First-principles data

optB88-vdW//rev-vdW-DF2 predicts that the reaction Ir(Me-amd)(CO)2* → Ir(CH3NC(CH3)NCH2)(CO)2* + H* on Ir(111) precovered with 5.6 CO per nm² (1.61 nm² cell, Me-amd: N,N'-dimethylacetamidinate) (remark: the same calculation in rev-vdW-DF2 missed its lab check on clean surfaces' barriers; any barrier to entering the layer is left out) has an apparent activation barrier, referenced to the gas-phase reactant of -1.59 eV. RPBE//rev-vdW-DF2 gives the elementary step (CH3)2NNH2* → N(CH3)2* + NH2* on the Ru(0001) surface precovered by acetylacetonate (2.5 per nm²) (1.59 nm² cell, acac: acetylacetonate) (remark: any barrier to entering the layer is left out) an apparent activation barrier, referenced to the gas-phase reactant of 0.51 eV. rev-vdW-DF2 predicts that the reaction SiH(CH3)3* → Si(CH3)3* + H* on Mo(110) precovered with 10.7 F per nm² (1.12 nm² cell) (remark: this method missed its lab check on clean surfaces' barriers; the layer has a lower arrangement that the search missed; the layer rearranges into a higher form than its reference, and a lower one may exist; any barrier to entering the layer is left out) has an apparent activation barrier, referenced to the gas-phase reactant of -0.93 eV.